Calculated properties

formula & space group & case & method & remark & ¹³C isotropic hyperfine parameter a_iso [MHz] & b(¹³C) (where A∥ = a + 2b) [MHz] & spin density integrated over the atom's Voronoi cell [electrons] \\
\hline
4H-SiC & P63mc & complex formed by a nitrogen-for-carbon substitution and the fluorine interstitial, 4H polytype, charge +1, spin 1/2, on the quasi-cubic site of C, about Cs symmetry, nucleus: C with 4 Si at 1.88 to 1.92 Å, 3.12 Å from the atom with the most spin, mean of 2 alike & PBEsol on HSE06 geometries & this charge is never the stable one & 2.98 & 1.80 & 0.015 \\